Calculated properties

## TaSi₂ (tantalum disilicide) [P6₂22, #180], C40 structure, uniaxial tension along [0001], all other stress components relaxed
r²SCAN results
ε_trans along [21̄1̄0] at ε_axial = +1%: -0.2 %
ε_trans along [21̄1̄0] at ε_axial = +2.5%: -0.5 %
ε_trans along [21̄1̄0] at ε_axial = +5%: -1.0 %
ε_trans along [21̄1̄0] at ε_axial = +7.5%: -1.5 %
ε_trans along [21̄1̄0] at ε_axial = +10%: -1.9 %
ε_trans along [21̄1̄0] at ε_axial = +12.5%: -2.2 %

## PtAl2 [Fm-3m], fluorite-type structure, in tension along [210], other stresses relaxed
r²SCAN results
remark: past the first instability in r2SCAN
transverse strain ε_⊥ orthogonal to [001] and the load under an applied tensile strain of 10%: -2.9 %
transverse strain ε_⊥ orthogonal to [001] and the load under an applied tensile strain of 12.5%: -3.4 %
transverse strain ε_⊥ orthogonal to [001] and the load under an applied tensile strain of 15%: -4.1 %
transverse strain ε_⊥ orthogonal to [001] and the load under an applied tensile strain of 17.5%: -4.6 %
transverse strain ε_⊥ orthogonal to [001] and the load under an applied tensile strain of 20%: -5.1 %
transverse strain ε_⊥ orthogonal to [001] and the load under an applied tensile strain of 22.5%: -5.6 %

## CdS (cadmium sulfide) [P6₃mc, #186], wurtzite, uniaxial tension along [0001], all other stress components relaxed
r²SCAN results
transverse strain ε_⊥ orthogonal to [21̄1̄0] and the load under an applied tensile strain of 15%: -3.6 %
transverse strain ε_⊥ orthogonal to [21̄1̄0] and the load under an applied tensile strain of 16.9%: -3.6 %
transverse strain ε_⊥ orthogonal to [21̄1̄0] and the load under an applied tensile strain of 17.5%: -3.5 %
transverse strain ε_⊥ orthogonal to [21̄1̄0] and the load under an applied tensile strain of 18.1%: -3.5 %
transverse strain ε_⊥ orthogonal to [21̄1̄0] and the load under an applied tensile strain of 18.8%: -3.3 %
transverse strain ε_⊥ orthogonal to [21̄1̄0] and the load under an applied tensile strain of 20%: -2.8 %

## GaSb (gallium antimonide) [F4̄3m, #216], [221] tensile deformation with full transverse and shear relaxation
r²SCAN results
transverse strain ε_⊥ orthogonal to [11̄0] and the load under an applied tensile strain of 15%: -5.0 %
transverse strain ε_⊥ orthogonal to [11̄0] and the load under an applied tensile strain of 17.5%: -5.9 %
transverse strain ε_⊥ orthogonal to [11̄0] and the load under an applied tensile strain of 20%: -6.9 %
transverse strain ε_⊥ orthogonal to [11̄0] and the load under an applied tensile strain of 21.2%: -7.6 %
transverse strain ε_⊥ orthogonal to [11̄0] and the load under an applied tensile strain of 22.5%: -7.0 %

## IrAl3 [P63/mmc], Na3As-type structure, in tension along [2-1-10], other stresses relaxed
r²SCAN results
remark: past the first instability in r2SCAN
ε_trans along [0001] at ε_axial = +5%: -0.3 %
ε_trans along [0001] at ε_axial = +7.5%: -0.4 %
ε_trans along [0001] at ε_axial = +10%: -0.5 %
ε_trans along [0001] at ε_axial = +12.5%: -0.7 %
ε_trans along [0001] at ε_axial = +15%: -0.8 %
ε_trans along [0001] at ε_axial = +17.5%: -1.1 %

## Mo (molybdenum) [Im3̄m, #229], ordered alloy with titanium at a site fraction x = 1/16 on the molybdenum sublattice, charge-neutral Mo₁₅Ti cell with Pm-3m symmetry, uniaxial tensile loading along [100], all other stress components relaxed to zero
r²SCAN results
transverse strain ε_⊥ orthogonal to [010] and the load under an applied tensile strain of 15%: -4.0 %
transverse strain ε_⊥ orthogonal to [010] and the load under an applied tensile strain of 17.5%: -4.9 %

## Pd (palladium) [Fm3̄m, #225], [100] tensile deformation with full transverse and shear relaxation
r²SCAN results
remark: a lower, probably false magnetic state was set aside; past the first instability in r2SCAN
transverse strain ε_⊥ orthogonal to [010] and the load under an applied tensile strain of 7.5%: -2.8 %
transverse strain ε_⊥ orthogonal to [010] and the load under an applied tensile strain of 10%: -3.5 %
transverse strain ε_⊥ orthogonal to [010] and the load under an applied tensile strain of 12.5%: -4.1 %
transverse strain ε_⊥ orthogonal to [010] and the load under an applied tensile strain of 15%: -4.6 %
transverse strain ε_⊥ orthogonal to [010] and the load under an applied tensile strain of 17.5%: -5.0 %
transverse strain ε_⊥ orthogonal to [010] and the load under an applied tensile strain of 20%: -5.3 %

## P [Cmce], black-phosphorus-type structure, axes a < c < b, in tension along [100], other stresses relaxed
r2SCAN+rVV10 results
remark: past the first instability in r2SCAN+rVV10
transverse strain ε_⊥ orthogonal to [010] and the load under an applied tensile strain of 22.5%: -15.5 %
transverse strain ε_⊥ orthogonal to [010] and the load under an applied tensile strain of 25%: -16.6 %
transverse strain ε_⊥ orthogonal to [010] and the load under an applied tensile strain of 27.5%: -17.7 %
transverse strain ε_⊥ orthogonal to [010] and the load under an applied tensile strain of 30%: -19.0 %

## BAs (boron arsenide) [F4̄3m, #216], [100] compression with full transverse and shear relaxation
r²SCAN results
transverse strain ε_⊥ orthogonal to [010] and the load under an applied compressive strain of 24%: 9.1 %
transverse strain ε_⊥ orthogonal to [010] and the load under an applied compressive strain of 26%: 10.3 %
transverse strain ε_⊥ orthogonal to [010] and the load under an applied compressive strain of 28%: 11.5 %
transverse strain ε_⊥ orthogonal to [010] and the load under an applied compressive strain of 30%: 12.7 %

## IrSi [Pnma], MnP-type structure, axes b < a < c, in tension along [001], other stresses relaxed
r²SCAN results
ε_trans along [100] at ε_axial = +1%: 0.0 %
ε_trans along [100] at ε_axial = +2.5%: -0.1 %
ε_trans along [100] at ε_axial = +5%: -0.3 %
ε_trans along [100] at ε_axial = +7.5%: -0.6 %
ε_trans along [100] at ε_axial = +10%: -0.9 %
ε_trans along [100] at ε_axial = +12.5%: -1.3 %

## Mo₃Si (trimolybdenum silicide) [Pm3̄n, #223], structure type Cr₃Si, tensile axis ∥ [110], other σ_ij = 0
r²SCAN results
remark: past the first instability in r2SCAN
transverse strain ε_⊥ orthogonal to [001] and the load under an applied tensile strain of 20%: -6.3 %
transverse strain ε_⊥ orthogonal to [001] and the load under an applied tensile strain of 22.5%: -6.9 %
transverse strain ε_⊥ orthogonal to [001] and the load under an applied tensile strain of 25%: -7.6 %
transverse strain ε_⊥ orthogonal to [001] and the load under an applied tensile strain of 27.5%: -8.1 %
transverse strain ε_⊥ orthogonal to [001] and the load under an applied tensile strain of 30%: -8.7 %
transverse strain ε_⊥ orthogonal to [001] and the load under an applied tensile strain of 32.5%: -9.4 %

## Ge₃N₄ (germanium nitride) [P6₃/m, #176], β-Si₃N₄ structure, uniaxial tensile stress along [101̄0]
r²SCAN results
transverse strain ε_⊥ orthogonal to [0001] and the load under an applied tensile strain of 1%: -0.5 %
transverse strain ε_⊥ orthogonal to [0001] and the load under an applied tensile strain of 2.5%: -1.1 %
transverse strain ε_⊥ orthogonal to [0001] and the load under an applied tensile strain of 5%: -2.4 %
transverse strain ε_⊥ orthogonal to [0001] and the load under an applied tensile strain of 7.5%: -3.5 %
transverse strain ε_⊥ orthogonal to [0001] and the load under an applied tensile strain of 10%: -4.6 %
transverse strain ε_⊥ orthogonal to [0001] and the load under an applied tensile strain of 12.5%: -5.7 %

## Ru (ruthenium) [P6₃/mmc, #194], ordered alloy with phosphorus at a site fraction x = 1/16 on the ruthenium sublattice, neutral Ru15P cell of symmetry Pm, in tension along [0001], other stresses relaxed
r²SCAN results
remark: run without spin, though a magnetic state lies lower at the highest stress; the cell distorts with no load, and only one orientation of that was followed
transverse strain ε_⊥ orthogonal to [21̄1̄0] and the load under an applied tensile strain of 1%: -0.3 %
transverse strain ε_⊥ orthogonal to [21̄1̄0] and the load under an applied tensile strain of 2.5%: -0.6 %
transverse strain ε_⊥ orthogonal to [21̄1̄0] and the load under an applied tensile strain of 5%: -1.1 %
transverse strain ε_⊥ orthogonal to [21̄1̄0] and the load under an applied tensile strain of 7.5%: -1.4 %
transverse strain ε_⊥ orthogonal to [21̄1̄0] and the load under an applied tensile strain of 8.8%: -1.6 %
transverse strain ε_⊥ orthogonal to [21̄1̄0] and the load under an applied tensile strain of 10%: -1.8 %

## Ge (germanium) [P6₃/mmc, #194], hexagonal-diamond structure, in tension along [0001], other stresses relaxed
r²SCAN results
transverse strain ε_⊥ orthogonal to [21̄1̄0] and the load under an applied tensile strain of 1%: -0.1 %
transverse strain ε_⊥ orthogonal to [21̄1̄0] and the load under an applied tensile strain of 2.5%: -0.2 %
transverse strain ε_⊥ orthogonal to [21̄1̄0] and the load under an applied tensile strain of 5%: -0.4 %
transverse strain ε_⊥ orthogonal to [21̄1̄0] and the load under an applied tensile strain of 7.5%: -0.6 %
transverse strain ε_⊥ orthogonal to [21̄1̄0] and the load under an applied tensile strain of 10%: -0.7 %
transverse strain ε_⊥ orthogonal to [21̄1̄0] and the load under an applied tensile strain of 12.5%: -0.8 %

## Si₂N₂O (disilicon dinitride oxide) [Cmc2₁, #36], sinoite, cell setting a > b > c, stretched along [100] with the remaining stresses relaxed
r²SCAN results
remark: past the first instability in r2SCAN
transverse strain ε_⊥ orthogonal to [010] and the load under an applied tensile strain of 30%: -3.7 %
transverse strain ε_⊥ orthogonal to [010] and the load under an applied tensile strain of 31.7%: -4.1 %
transverse strain ε_⊥ orthogonal to [010] and the load under an applied tensile strain of 32.5%: -4.0 %
transverse strain ε_⊥ orthogonal to [010] and the load under an applied tensile strain of 33.1%: -4.0 %

## NbAl₃ (niobium trialuminide) [I4/mmm, #139], D0₂₂-type, tensile strain along [101] with all other stress components relaxed
r²SCAN results
ε_trans along [010] at ε_axial = +15%: -3.6 %
ε_trans along [010] at ε_axial = +17.5%: -5.0 %
ε_trans along [010] at ε_axial = +20%: -6.9 %